GGA-PBEsol gives WSeO6 (R-3) an effective mass of electrons of 1.00 m₀.
r²SCAN predicts that Rb5ClI4 (Immm) has an effective mass of electrons of 0.36 m₀.
vdW-DF-cx gives a 2D sheet of rhombohedral chromic chloride (R-3) (1L) (remark: doubtful) an effective mass of electrons of 3.29 m₀.
r²SCAN gives CaPb2SnTe4 (P2/m) (remark: doubtful) an effective mass of electrons of 0.14 m₀.
GGA-PBEsol predicts that BaPb2SrO4 (Cmmm) (remark: doubtful) has an effective mass of electrons of 0.12 m₀.
r2SCAN+D3(BJ) gives SnGe3S4Se4 (P222) an effective mass of electrons of 0.55 m₀.
rev-vdW-DF2 gives Bi5Sb3S12 (Pm) an effective mass of electrons of 0.48 m₀.
GGA-PBEsol predicts that Ba2AlGa3Se8 (Pm) has an effective mass of electrons of 0.39 m₀.
r²SCAN gives In4AlGaP4Sb2 (Cm) an effective mass of electrons of 0.08 m₀.
DFT-LDA gives In3Ga3Se4Te2 (Cm) an effective mass of electrons of 0.08 m₀.
r2SCAN-L gives Al5As3Sb2 (R3m) an effective mass of electrons of 0.13 m₀.
AM05 predicts that Cs3KH4S2Se2 (P1) has an effective mass of electrons of 0.37 m₀.